formula & system & method & remark & result \\
\hline
hydroxylated alpha-phase Al2O3 (0001) with 15.3 × 10¹⁴ bridging OH groups per cm² & Nb atom (bonded to 5 Cl, and to O of the surface) of intact adsorbed NbCl5, at a coverage of 0.73/nm² & r2SCAN ΔSCF on r2SCAN+rVV10 geometries & its lab check passed, but had no case like this; its calibration, in a metal, may not carry over; a bond of the surface opens; less sure, as electrons probably drifted into a level that the hole pulls down; less sure for a transition metal in a compound & EB(Nb 3d5/2) (adsorbate-free surface E_vac = 0, calibrated to one experimental line) 212.12 eV \\
bare NiAl(110) & Nb atom (bonded to 5 Cl, and to Ni of the surface) of intact adsorbed NbCl5, coverage 1.08 per nm² & PBEsol ΔSCF on r2SCAN+rVV10 geometries & its lab check passed, but had no case like this; its calibration, in a metal, may not carry over; about the mean of a spin-split line; less sure for a transition metal in a compound & Nb 3d5/2 core-level binding energy relative to EF (calibrated against one experimental peak) 204.11 eV \\
bare Mo(110) slab & Nb atom (in Cl2Nb; bonded to 2 Cl, and to 4 Mo of the surface) of reacted NbCl5 (split into Cl2Nb (on Mo) and 3 × Cl (on Mo)), at a coverage of 0.89/nm² & r2SCAN ΔSCF on r2SCAN+rVV10 geometries & its lab check passed, but had no case like this; its calibration, in a metal, may not carry over; other products may be lower; less sure for a transition metal in a compound & Nb 3d5/2 core-level binding energy relative to EF (calibrated against one experimental peak) 203.41 eV \\
(111) surface of iridium with 25% of its fcc hollows occupied by oxygen in a 2×2 superstructure & Nb atom (in Cl4Nb; bonded to 4 Cl, and to O and 2 Ir of the surface) of reacted NbCl5 (split into Cl4Nb (on Ir and O) and Cl (on Ir)), at a coverage of 0.98/nm² & RPBE ΔSCF on r2SCAN+rVV10 geometries & its lab check passed, but had no case like this; its calibration, in a metal, may not carry over; other products may be lower; less sure for a transition metal in a compound & Nb 3d5/2 core-level binding energy relative to EF (calibrated against one experimental peak) 204.73 eV \\